Simulation summary

Calculations on MoW3Co2Ni8Cu2 [I4/mmm] with PET-OMat-S (machine-learned potential) yield an E_f of 0.19 eV per atom. With PBEsol, we obtain for the YIr2B2(010) surface [Fddd] (6.9 Å film) a surface energy per unit area of 2.15 J/m^2.